PBEsol gives LiTlRuH₆ (P312, trigonal) a hole mass (harmonic mean over directions) of 0.470 m_e, a shear modulus (Hill average) of 9.52 GPa, a Young's modulus (Hill average) of 26.45 GPa, an elastic constant C11 of 108.1 GPa and an elastic constant C12 of 60.05 GPa.
PBEsol predicts that K₃Ag₃Sb₂ (R-3m, rhombohedral) has a hole mass (harmonic mean over directions) of 0.520 m_e, a shear modulus (Hill average) of 11.11 GPa, a Young's modulus (Hill average) of 28.57 GPa, an elastic constant C11 of 40.05 GPa, an elastic constant C12 of 12.95 GPa and an elastic constant C13 of 13.28 GPa.
LDA predicts that KTlInTaSe₄ (I222, orthorhombic) (remark: doubtful) has a hole mass (harmonic mean over directions) of 0.508 m_e.
v2-sregTM gives GaAl2B2N5 (R3m) a hole mass (harmonic mean over directions) of 0.778 m_e.